First-principles data

[r2SCAN+rVV10] 4-layer stack of InSe in AbbA BaaB AbbA BaaB stacking, anion positions in capital letters, lowest atomic plane first (remark: not checked against measurements): fraction of the CBM state localized on layer 1 from the bottom = 20 %, fraction of the CBM state localized on layer 2 from the bottom = 30 %, fraction of the CBM state localized on layer 3 from the bottom = 30 %, fraction of the CBM state localized on layer 4 from the bottom = 20 %